DFT results

formula	space group	method	Eb^exc of the direct-exciton ground state [eV]	refractive index n at 589 nm with electron-hole interaction
BaSrSeSO8	P3m1	HSE06+BSE	2.276	1.662